DFT results

compound; symmetry; measured; theory; remark; result
strontium calcium copper silicide SrCaCuSi3; Fmmm, #69; -; r2SCAN meta-GGA; -; "shortest Cu–Si distance 2.31 Å; shortest Ca–Si distance 3.21 Å; shortest Sr–Cu distance 3.25 Å"
tellurobismuthite (Bi2Te3); -; hole mass 0.21 m_e (300 K); r2SCAN+rVV10; -; "n-type DOS effective mass 0.19 m0; N_c at room temperature 2.1e+18 cm⁻³; energy distance from the lowest conduction band to the next 0.27 eV; hole eff. mass 0.26 m0; hole DOS effective mass 0.30 m0; effective density of states in the valence band at room temperature 4.2e+18 cm⁻³"
lanthanum telluride LaTe2; P4/nmm, #129; -; r2SCAN+rVV10; -; "unscreened Drude plasma frequency ħω_p 4.69 eV; unscreened plasma energy (minimum over polarisation directions) 0.23 eV; energy of the lowest plasmon mode 15.07 eV; solar-weighted absorptance of an optically thick sample 55 %; daylight transmittance of a 10 nm film 60 %; width of the hyperbolic region 1.25 eV"
niobium silicide NbSi; Pnma, #62; -; r2SCAN meta-GGA; -; "R(450 nm) 45 %; R(550 nm) 49 %; R(633 nm) 56 %; R(650 nm) 56 %"
Nb-V-Pt compound NbVPt4; Pmmm, #47; -; r2SCAN meta-GGA; -; "mean Nb Bader volume 12.1 Å³; mean V Bader volume 9.7 Å³; mean Pt Bader volume 17.4 Å³"
Mn-Cu-Au compound MnCu3Au3; P63/m, #176; -; r2SCAN meta-GGA; -; "plasma energy ħω_p 5.04 eV; root-mean-square Fermi velocity 6.92 ×10⁵ m/s; bulk resistivity × electron mean free path 14.0 ×10⁻¹⁶ Ω m²; lowest free-carrier plasma energy 4.65 eV; max. plasma freq. 5.72 eV; electrical resistivity times electron mean free path (ρ·λ) for transport along the best axis 11.2 ×10⁻¹⁶ Ω m²"
PbSnBrCl3; Cmcm, #63; -; r2SCAN+SOC; -; "valence-band spin splitting 0.00 meV; valence-band spin-splitting coefficient α 0.00 eV Å; CB spin splitting 0.00 meV; conduction-band spin-splitting constant α 0.00 eV Å"
Cs3HoSb2; Ibam; -; r2SCAN+rVV10; 4f levels left out; "E above hull 19 meV/atom; crystal density 4.58 g/cm³; energy of formation including the spin-orbit interaction -0.825 eV per atom"